Simulation summary

Calculations on the reaction HfCl4 → HfCl3* + Cl* at a full inhibitor layer of (3-aminopropyl)triethoxysilane (bound by APTES → SiC7H18NO2* + C2H5O*; 1.3 per nm²), less one molecule per cell, on clean W(110) (1.48 nm² cell) with optB88-vdW//r²SCAN+rVV10 (remark: not checked against measurements) yield a transition-state energy relative to the separated reactants of -2.79 eV, a barrier height measured from the adsorbed state of 0.20 eV, a transition-state energy difference between the inhibited and uninhibited surfaces (inhibited − uninhibited, each at its best site) of -0.34 eV and a ΔE_r for forming the adsorbed products from the non-interacting reactants of -2.82 eV.
With rev-vdW-DF2//r²SCAN+rVV10, we obtain for the reaction MoF6 → MoF5* + F* on Ru(0001) slab carrying a complete H adlayer in the fcc hollows (1.01 nm² cell) (remark: r2SCAN+rVV10 missed its lab check on barriers; the saddle may be that of another motion) a transition-state energy relative to the separated reactants of 1.22 eV.
With rev-vdW-DF2//r²SCAN+rVV10, we obtain for the reaction [C2H3O2]* + Ru(chd)(CO)3 → [C2H3O2]Ru(chd)(CO)2* + CO (Ru(chd)(CO)3 = tricarbonyl(1,3-cyclohexadiene)ruthenium) at a full inhibitor layer of acetic acid (bound by AcOH → C2H3O2* + ½ H2; 6.7 per nm²), less one molecule per cell, on clean Cu(111) (1.48 nm² cell) (remark: not checked against measurements; an unconfirmed saddle) a transition-state energy relative to the separated reactants of 1.52 eV and a barrier height measured from the adsorbed state of 2.07 eV.
Calculations on the reaction O-[C3H9Si]* + GaCl3 → O-GaCl2* + [C3H9Si]Cl at a full inhibitor layer of (dimethylamino)trimethylsilane (bound by SiMe3(NMe2) + H* → SiC3H9* + C2H7N; 2.8 per nm²), less one molecule per cell, on a-SiO₂ with an OH site density of 4.1 sites/nm² (1.45 nm² cell) with ωB97M-V//r²SCAN+rVV10 (remark: not checked against measurements; one patch of a glass that a learned potential made; the slab has a lower form) yield a transition-state energy relative to the separated reactants of 0.39 eV, a barrier height measured from the adsorbed state of 1.49 eV, a ΔE_r for forming the adsorbed products from the non-interacting reactants of -0.42 eV and a ΔE_rxn (separated reactants → separated products) of -0.04 eV.
Calculations on the reaction [CH3O3S]* + MoCl5 → Cl* + [CH3O3S]MoCl4* at a full inhibitor layer of methanesulfonic acid (bound by MeSO3H → CH3SO3* + ½ H2; 5.6 per nm²), less one molecule per cell, on clean TiN(100) (1.78 nm² cell) with r²SCAN+rVV10 (remark: not checked against measurements; from a constrained structure, not a true saddle) yield a transition-state energy relative to the separated reactants of 2.52 eV.
Calculations on the reaction O-H* + GaCl3 → O-GaCl2* + HCl at a full inhibitor layer of aniline (bound by aniline + OH* → C6H6N* + H2O; 4.5 per nm²) on a-Al₂O₃ with an OH site density of 7.2 sites/nm² (1.11 nm² cell) with ωB97M-V//r²SCAN+rVV10 (remark: not checked against measurements; one patch of a glass that a learned potential made; the slab has a lower form; the top may be a constrained point on the way into the layer) yield a transition-state energy relative to the separated reactants of 0.63 eV and a transition-state energy difference between the inhibited and uninhibited surfaces (inhibited − uninhibited, each at its best site) of 1.54 eV.
Calculations on the reaction [C4H9S]* + MoO2Cl2 → Cl* + [C4H9S]MoO2Cl at a full inhibitor layer of butanethiol (bound by BuSH + OH* → C4H9S* + H2O; 5.8 per nm²), less one molecule per cell, on hydroxylated hexagonal La2O3(0001), with 10.0 OH per nm² (1.20 nm² cell) with optB88-vdW//r²SCAN+rVV10 (remark: not checked against measurements; from a constrained structure, not a true saddle; other bonds change too; the products lie above the transition state; the slab has a lower form; the surface has many forms, and lower ones may exist) yield a transition-state energy relative to the separated reactants of -0.60 eV.
Calculations on the reaction MoOCl4 → MoOCl4* (in which the surface's O-H bond parts) on amorphous HfO2 with 6.7 OH per nm² (1.19 nm² cell) with HSE06-D3(BJ)//r²SCAN+rVV10 (remark: r2SCAN+rVV10 missed its lab check on barriers; a structure isn't fully relaxed; its electronic state is in doubt; one patch of a glass that a learned potential made; other bonds change too) yield a transition-state energy relative to the separated reactants of -0.27 eV.
Calculations on the reaction Ru(acac)2(CO)2 → RuC12H14O6* (in which its C bonds to the surface's O; Ru(acac)2(CO)2 = bis(acetylacetonato)dicarbonylruthenium) on a-TiO₂ with an OH site density of 4.1 sites/nm² (1.46 nm² cell) with r²SCAN+rVV10 (remark: this method missed its lab check on barriers; one patch of a glass that a learned potential made) yield a transition-state energy relative to the separated reactants of -0.17 eV.
Calculations on the reaction Si(OH)(OtBu)3 → Si(OH)(OtBu)2* + OtBu* (Si(OH)(OtBu)3 = tris(tert-butoxy)(hydroxy)silane) at a full inhibitor layer of aniline (bound by aniline → C6H6N* + ½ H2; 2.6 per nm²), less one molecule per cell, on clean Mo(110) (1.54 nm² cell) with optB88-vdW//r²SCAN+rVV10 (remark: not checked against measurements) yield a transition-state energy relative to the separated reactants of 1.28 eV, a barrier height measured from the adsorbed state of 2.86 eV, a transition-state energy difference between the inhibited and uninhibited surfaces (inhibited − uninhibited, each at its best site) of 2.79 eV and a ΔE_r for forming the adsorbed products from the non-interacting reactants of 0.10 eV.
With RPBE//r²SCAN+rVV10, we obtain for the reaction O-H* + Hf(NEtMe)4 → O-Hf(NEtMe)3* + HNEtMe (Hf(NEtMe)4 = tetrakis(ethylmethylamido)hafnium) on disordered RuO₂ on Ru(0001) with an OH density of 3.8 nm⁻² (ruthenium native-oxide model) (1.57 nm² cell) (remark: r2SCAN+rVV10 missed its lab check on barriers; a lower path may exist; a structure isn't fully relaxed; its electronic state is in doubt; one patch of a glass that a learned potential made) a transition-state energy relative to the separated reactants of 1.05 eV.
With r²SCAN+rVV10, we obtain for the reaction [C4H9S]* + HfCl4 → Cl* + [C4H9S]HfCl3 at a full inhibitor layer of butanethiol (bound by BuSH → C4H9S* + ½ H2; 6.5 per nm²) on clean NiAl(110) (0.92 nm² cell) (remark: not checked against measurements; a higher saddle may lie on the way; an inhibitor lifts off the surface, over an unknown barrier; an unconfirmed saddle) a transition-state energy relative to the separated reactants of 1.19 eV and a barrier height measured from the adsorbed state of 1.51 eV.